Calculated properties

* RuTiK₂C₆ (space group Fm-3m): BLYP V/N 15 Å3/atom